* ZrTaSi (zirconium tantalum silicide) (space group P4/nmm, No. 129): LDA average DOS within approximately ±0.4 eV of the Fermi level 0.497 states/eV per atom